With r²SCAN+rVV10, we obtain for the reaction O-H* + Al(iBu)3 → O-Al(iBu)2* + isobutane (Al(iBu)3 = triisobutylaluminium) on amorphous SiO2 with 4.1 OH/nm² (surface cell area 1.45 nm²) (remark: this method missed its lab check on barriers; one patch of a glass that a learned potential made; the adsorbed and transition states count from slightly different forms of the surface; the reference surface relaxed to a lower form; the slab has a lower form) an activation barrier (from the adsorbed state) of 0.38 eV.